First-principles data

| Compound | Symmetry | System | Functional | Remark | Result |
|---|---|---|---|---|---|
| bare W(110) | - | reaction Mo(NtBu)2(NMe2)2 → Mo(NtBu)2(NMe2)* + NMe2* (Mo(NtBu)2(NMe2)2 = bis(tert-butylimido)bis(dimethylamido)molybdenum) at a full inhibitor layer of pyridine (bound by pyridine → C5H4N* + ½ H2; 4.7 per nm²), less one molecule per cell,, 1.48 nm² cell, gas at 10 Pa | transition-state theory on r2SCAN+rVV10 | not checked against measurements; from a constrained structure, not a true saddle; the product can fall back, so it assumes a further step that takes 1 s; with estimated vibrations | log10(r_net / s⁻¹) per site at 150 °C, competing reactions neglected -27.9; log10(r_net / s⁻¹) per site at 250 °C, competing reactions neglected -24.9; log10(r_net / s⁻¹) per site at 350 °C, competing reactions neglected -24.0 |
| gaseous MeCHO | - | name: acetaldehyde | B2GP-PLYP-D3(BJ)//ωB97X-D3(BJ) | - | IP_vert 10.28 eV; ionization energy (adiabatic) 10.17 eV |
| underdense amorphous InGaZnO4 of density 4.75 g/cm³ | - | O atom (bonded to 1 In, 1 Ga and 1 Zn; to 2 In, 1 Ga and 1 Zn without the defect; 3.52 Å from the defect) at interstitial H (charge -1; as a hydroxyl; nearest metals Ga at 2.3 Å, In at 2.6 Å, Zn at 3.0 Å, Ga at 3.1 Å and In at 3.1 Å) | DFT (r2SCAN) | not checked against measurements; a learned potential made the glass; metals trap two of the electrons, and in HSE06 such forms are almost never as stable as charge +1; without the cell's charged background, about 0.2 eV higher per unit of positive charge; with the core hole its sign may differ | initial-state O 1s core-level shift (CLS) from the mean O binding energy in the defect-free film 0.01 eV; O 1s BE shift (initial state only, same atom, defective minus pristine) -0.78 eV |
| clean Mo(110) | - | reaction [C5H7O2]* + Mo(CO)6 → [C5H7O2]Mo(CO)5* + CO at a full inhibitor layer of acetylacetone (enol) (bound by Hacac → C5H7O2* + ½ H2; 3.3 per nm²), 1.54 nm² periodic slab model | r2SCAN+rVV10 | an unconfirmed saddle | Mo–O distance between the reacting atoms in the transition state 2.71 angstrom; Mo–C distance between the reacting atoms in the transition state 2.80 angstrom |
| (Ga2Al)≡N• dangling bond near the SiO2/polar Al0.25Ga0.75N interfaces | - | in the Al0.25Ga0.75N, 1.1 Å away from interface 2 with SiO2, nitrogen face (000-1) | hybrid DFT (HSE06) | one site in one model; this method missed its lab check | isotropic hyperfine coupling constant A_iso of the 14N nucleus with the most spin density, charge state 0 33.3 MHz |
| wet-etch step in which HF2⁻(aq) cleaves the Zn-O bond of Zn(OH)(H2O)2-OZn(OH)(H2O)2 (a cluster standing in for IGZO, ITO or another oxide of In, Ga, Zn or Sn) | - | alternative path (not the lowest found) with the incoming ligand adding to the metal first, 3 extra explicit waters, 1 M etchant | r2SCAN-D4/SMD//B3LYP-D4 | this method missed its lab check; the metal has fewer neighbors than in many solids, so may react far more easily than its film; the metal may hold too few waters; ωB97M-V's barriers on metals are below measured ones; forms with a further bridge, which can be much lower, were left out | activation free energy at 25 °C (largest rise from the reactants or any earlier minimum) 49.2 kJ/mol |
| P42/nmc HfO2 containing 6.25% uncompensated V_O per O site | - | Hf32O60 supercell, zero stress | r2SCAN+rVV10 | the tetragonal cell is distorted, and is tetragonal only on average | average Born effective charge of Hf 5.07 e; average Born effective charge of O -2.70 e |
| molybdenite (molybdenum disulfide) | P63/mmc | iodine dopant on a sulfur site | DD-RSH-CAM | this method missed its lab check on levels | zero-phonon transition energy for hole capture by the q = 0 defect 0.92 eV; Franck–Condon shift for hole capture at charge 0 0.15 eV; avg. phonon energy (h⁺ capture at q = 0) 28 meV; Huang–Rhys factor S (lower bound, hole capture, q = 0) 5.5; classical barrier ΔEb for non-radiative hole capture in the 0 charge state 0.95 eV; emission peak energy for radiative hole capture in charge state 0 0.76 eV |